Simulation summary

1. monoclinic Ge₃As₆S (C2/m): r2SCAN+rVV10 mean atomic volume 25.0 Å³/atom
2. orthorhombic Cu₄GeO₄ (Immm): DFT (r2SCAN) mean atomic volume 11.4 Å³/atom
3. orthorhombic NiLaKN₂ (Pnma): DFT (r2SCAN) mean atomic volume 20.1 Å³/atom
4. tetragonal Ga₃LaO₆ (I4₁/acd): DFT (r2SCAN) mean atomic volume 12.2 Å³/atom
5. tetragonal W₂Cr₃O₁₅ (I4̄): DFT (r2SCAN) mean atomic volume 18.2 Å³/atom
6. Y7Ge (C2/m): DFT (r2SCAN) mean atomic volume 31.4 Å³/atom
7. MgIr2Zn5 (Amm2): DFT (r2SCAN) mean atomic volume 14.0 Å³/atom
8. monoclinic TiCoLa₂S₅ (P2₁/c): r2SCAN+rVV10 mean atomic volume 20.3 Å³/atom